First-principles data

compound	space group	theory	remark	mixing enthalpy with respect to Fm-3m HfC and Fm-3m HfN [meV/atom]
Hf4C3N	Pm-3m	MS2	doubtful	-57.30